HSE06 hybrid DFT gives N_O near the a-HfO$_2$/a-InGaZn$_4$O$_7$ interface (4.0 Å into the amorphous InGaZn4O7 from interface 2, at a site bonded to 1 Ga + 2 Zn) (remark: one site in one model; a metastable level; the glass itself may hold the carrier; includes a wider rearrangement of the stack; not converged with the cell's size; an unsure charge correction; this method missed its lab check; includes rebonding) a Franck–Condon (vertical) transition level from charge +4 to +5, above E$_v$ of a-InGaZn$_4$O$_7$ of 0.33 eV, a Franck-Condon shift in the final state of the +4 → +5 charge transition of 1.97 eV and a mass-weighted displacement ΔQ between charge states +5 and +4 of 10.8 amu^½ Å.